Calculated properties

| Formula | Space group | Case | Theory | Result |
|---|---|---|---|---|
| Ag3Sb | Pmm2 | - | DFT (LDA) | bulk modulus B 109 GPa |
| ordered Hf₀.₈Ti₀.₂N | C2/m | sheared by +4.5% between the [010] and [001] axes | DFT-PBE | theoretical E_gap 0.00 eV |
| L10 FeNi | - | - | EAM (force field) | energy per atom referenced to the CuPt-type structure -167.2 meV atom⁻¹ |
| Sn₂CuO₃ | Cmm2 | - | DFT (r2SCAN) | theoretical E_gap 0.00 eV |